First-principles data

Q: What does r2SCAN meta-GGA give for MnAg4Pt4 (space group Cm) (remark: doubtful: it includes the strain energy of another functional's geometry)?
A: The excess enthalpy over a mechanical mixture of I4/mmm MnPt₈ and I4/mmm MnAg₈ is -22.14 meV per atom.